At the DFT (PBEsol) level, Rb2ZnGeS4 [I-42m] shows a hole mass (harmonic mean over directions) of 0.753 m_e, a shear modulus (Hill average) of 15.79 GPa, a Young's modulus (Hill average) of 39.88 GPa, an elastic constant C11 of 48.47 GPa and an elastic constant C12 of 13.64 GPa.

At the WC level, BaSrSnS4 [Ama2] (remark: doubtful: it includes the strain energy of another functional's geometry) shows an energy of formation of -1.46 eV/atom.